Calculated properties

At the HSE06 ΔSCF on r2SCAN+rVV10 geometries level, a Mn atom (in C7H9Mn; bonded to 5 C, and to Si of the surface) of the adsorbed product of the step Si-H* + Mn(EtCp)2 → Si-Mn(EtCp)* + EtCpH on H-terminated Si(100)-(2×1) (one H per dimer atom) (surface coverage 0.85 nm⁻²) (remark: its lab check passed, but had no case like this; its calibration, in a metal, may not carry over; the product may have lower forms; less sure, as electrons probably drifted into a level that the hole pulls down; about the mean of a spin-split line; less sure for a transition metal in a compound) shows an EB(Mn 2p3/2) (adsorbate-free surface E_vac = 0, calibrated to one experimental line) of 645.63 eV.